r²SCAN run on tetragonal Ag1 Hf1 [P4/nmm] finished: V_zz at the Hf nucleus = 14.5 ×10²¹ V/m², η_Q(Hf) = 0.00, absolute value of the nuclear quadrupole coupling constant of hafnium = 1178 MHz, highest Hf NQR frequency = 253 MHz, V_zz at the Ag nucleus = -4.46 ×10²¹ V/m², η_Q(Ag) = 0.00
r²SCAN run on K6BrF5 [C2/m] finished: occupation n_3p per K atom = 6.0, band center ε_3p − E_VBM of occupied K states = -10.77 eV, occupation n_4p per Br atom = 5.8, band center ε_4p − E_VBM of occupied Br states = -0.15 eV, occupation n_2p per F atom = 5.8, band center ε_2p − E_VBM of occupied F states = -1.06 eV
r²SCAN+U+rVV10 run on monoclinic Al2 Br2 I6 Mn1 [C2/m] finished: V/N = 37.8 Å³ per atom
r²SCAN run on monoclinic Ge1 Pt1 Sc2 [P2₁/m] finished: bulk modulus K = 112 GPa
r²SCAN run on tetragonal As3 Bi1 Pd4 Sr2 [P-4m2] finished: R at λ = 450 nm = 23 %, R at λ = 550 nm = 49 %, R at λ = 633 nm = 64 %, R at λ = 650 nm = 65 %
r²SCAN run on Hf2TiAgN [P4/mmm] finished: Bader volume averaged over Hf sites = 15.1 Å^3, Bader volume averaged over Ti sites = 12.1 Å^3, Bader volume averaged over Ag sites = 26.3 Å^3, Bader volume averaged over N sites = 11.9 Å^3
r²SCAN run on tetragonal Cu8 Ge1 [I4/mmm] finished: G = 47.6 GPa, E-modulus = 130 GPa, Poisson's ratio (μ) = 0.36, mass density = 9.06 g/cm3, bulk modulus (K) = 156 GPa, universal anisotropy factor A_U = 2.3
r²SCAN run on TiFeSn [Pnma] finished: V_zz at the Ti nucleus = -2.71 ×10²¹ V/m², η_Q(Ti) = 0.01, absolute value of the nuclear quadrupole coupling constant of titanium = 16.2 MHz, highest Ti NQR frequency = 3.47 MHz, V_zz at the Fe nucleus = 5.89 ×10²¹ V/m², η_Q(Fe) = 0.10
r²SCAN run on rhombohedral O12 W1 Y6 [R-3] finished: electron density-of-states effective mass = 13 mₑ, effective conduction band density of states (300 K) = 1.2e+21 cm⁻³, energy of the next conduction band above the lowest one = 0.05 eV, hole mass = 3.8 mₑ, effective hole mass for density of states calculations = 12 mₑ, VB effective density of states at room temperature = 1e+21 cm⁻³
r²SCAN run on HfZrPd2 [Amm2] (remark: metallic, and in good metals electrons carry most of the heat) finished: B/G = 4.10, longitudinal acoustic velocity = 4.36 km/s, speed of sound (transverse waves) = 1.87 km/s, average acoustic velocity = 2.11 km/s, characteristic Debye temperature Θ = 237 K, theoretical minimum κ_L = 0.64 W/(m·K)
r²SCAN+U run on AlCrF6 [P-31c] finished: conduction-band effective mass parallel to the ab plane = 39 mₑ
r²SCAN run on Dy3CoGaS7 [P63] finished: maximum atomic-sphere spin moment excluding 4f moments = 2.42 μB, energy change from the most favourable altermagnetic order to the most favourable competing order = -19 meV per magnetic atom
r²SCAN+U run on orthorhombic Cr1 F6 Mg1 Rb1 [Imma] finished: magnetization M = 0.33 μB/atom
r²SCAN run on Sr5Ag2 [C2/c] finished: magnetization = 0.009 T, spin polarization at the Fermi level = -2 %
r²SCAN run on orthorhombic La1 Sc3 [Imm2] finished: avg. Bader charge (La) = -0.28 e
r²SCAN run on monoclinic Cu2 Ga8 Ni1 [C2/m] finished: absolute value of the nuclear quadrupole coupling constant of copper = 5.22 MHz, highest Cu NQR frequency = 2.98 MHz
r²SCAN run on orthorhombic Sc2 Se1 [Cmcm] finished: V/N = 22.5 Å³ per atom
r²SCAN run on tetragonal Cu1 Ga1 V2 [P4/mmm] finished: d_NN(Cu–Ga) = 2.56 Å, V–V nearest-neighbor distance = 2.56 Å
r²SCAN run on cubic Ga4 Ni8 Sc3 [Fm-3m] finished: occupation n_4p per Ga atom = 2.7, Ga 4p-band center vs. E_F (occupied states) = -3.34 eV
r²SCAN run on cubic Al1 Pd1 Ti1 Zn1 [F-43m] finished: avg. Bader charge (Ti) = 1.37 e, avg. Bader charge (Pd) = -1.93 e, avg. Bader charge (Zn) = -0.71 e, avg. Bader charge (Al) = 1.27 e
r²SCAN run on tetragonal Hf2 N1 Ti1 Zn1 [P4/mmm] finished: average interband ε₂ between 800 and 2500 nm = 24
HSE run on triclinic Hg1 O6 Pu1 Zn2 [P1] finished: calculated direct gap E_g^dir = 2.53 eV
r²SCAN run on monoclinic Al1 Cs2 O10 P3 [P2₁/c] finished: 44 component of the elastic stiffness tensor in Voigt notation = 20.2 GPa, 55 component of the elastic stiffness tensor in Voigt notation = 23.4 GPa, 66 component of the elastic stiffness tensor in Voigt notation = 15.1 GPa, 15 component of the elastic stiffness tensor in Voigt notation = -3.8 GPa, 25 component of the elastic stiffness tensor in Voigt notation = -10.9 GPa, 35 component of the elastic stiffness tensor in Voigt notation = -2.5 GPa
r²SCAN+rVV10 run on rhombohedral Eu1 Sr1 Te2 [R-3m] finished: R at λ = 450 nm = 26 %, R at λ = 550 nm = 21 %, R at λ = 633 nm = 19 %, R at λ = 650 nm = 19 %